DFT results

1. a free-standing (100) film of 6 cation layers cut from antipolar orthorhombic (Pbca) Hf0.5Zr0.5O2, indexed on a 10.0 × 5.2 × 5.1 Å cell, Hf and Zr in alternate planes, with 1 HF taken up on each face per 27 Å² cell: PBEsol on r²SCAN+rVV10 geometries (remark: not checked against measurements) surface energy σ (mean of both faces, relative to the crystal and free HF at 0 K) 0.49 J/m^2, total energy referenced to the bulk monoclinic (P21/c) crystal and isolated HF molecules at T = 0 K 176.6 meV per cation, energy of the uncleaved crystal above the bulk monoclinic phase (space group P21/c) 40.9 meV per cation